Q: What does r2SCAN meta-GGA give for CaY2Sc in P4/mmm?
A: The modulus of elasticity in shear is 19.8 GPa, the Young's modulus E is 49.9 GPa, the negative ratio of transverse to axial strain is 0.26, the crystallographic density Dx is 3.24 g/cm^3, the inverse volume compressibility is 34.2 GPa and the universal anisotropy is 2.1.

Q: What does r2SCAN meta-GGA give for SrZnGa2Al in I-4m2?
A: The modulus of elasticity in shear is 50.2 GPa, the Young's modulus E is 119 GPa, the negative ratio of transverse to axial strain is 0.18, the crystallographic density Dx is 5.20 g/cm^3, the inverse volume compressibility is 62.0 GPa and the universal anisotropy is 0.12.

Q: What does r2SCAN meta-GGA give for Ba3Nb2O5S2 in I4/mmm?
A: The modulus of elasticity in shear is 59.1 GPa, the Young's modulus E is 148 GPa, the negative ratio of transverse to axial strain is 0.26, the crystallographic density Dx is 5.86 g/cm^3, the inverse volume compressibility is 95.9 GPa and the universal anisotropy is 0.98.

Task: estimate the r2SCAN meta-GGA result for monoclinic MnZr₂S₄ in Cm.
Answer: modulus of elasticity in shear 25.3 GPa, Young's modulus E 66.6 GPa, negative ratio of transverse to axial strain 0.31, crystallographic density Dx 4.16 g/cm^3, inverse volume compressibility 58.3 GPa and universal anisotropy 2.0

Task: estimate the r2SCAN meta-GGA result for trigonal W₂Zn₉Ga₃ in P-3m1.
Answer: modulus of elasticity in shear 61.4 GPa, Young's modulus E 157 GPa, negative ratio of transverse to axial strain 0.28, crystallographic density Dx 8.76 g/cm^3, inverse volume compressibility 121 GPa and universal anisotropy 0.16

Q: What does r2SCAN meta-GGA give for tetragonal VPt₈ in I4/mmm?
A: The modulus of elasticity in shear is 89.0 GPa, the Young's modulus E is 241 GPa, the negative ratio of transverse to axial strain is 0.35, the crystallographic density Dx is 19.9 g/cm^3, the inverse volume compressibility is 273 GPa and the universal anisotropy is 0.31.

Q: What does r2SCAN meta-GGA give for Y2CrO6 in C2/c?
A: The modulus of elasticity in shear is 36.9 GPa, the Young's modulus E is 101 GPa, the negative ratio of transverse to axial strain is 0.37, the crystallographic density Dx is 4.90 g/cm^3, the inverse volume compressibility is 126 GPa and the universal anisotropy is 2.5.

Task: estimate the r²SCAN+U result for monoclinic Ti₂TaO₆ in C2/m.
Answer: modulus of elasticity in shear 137 GPa, Young's modulus E 347 GPa, negative ratio of transverse to axial strain 0.27, crystallographic density Dx 6.42 g/cm^3, inverse volume compressibility 245 GPa and universal anisotropy 0.36